Computed values

compound	symmetry	case	theory	frequency at 50% cumulative lattice thermal conductivity [cm-1]	frequency at 90% cumulative lattice thermal conductivity [cm-1]
BaAs2O6	C2/c	at 600 K	DFT-r2SCAN	64	357
Zn2Si2AsP3	C2	at 600 K	DFT-r2SCAN	48	100
ZnIn2GeN4	I-42m	at 300 K	DFT-r2SCAN	69	131
SrZnNi(PO4)2	P-1	at 600 K	r2SCAN+U	52	160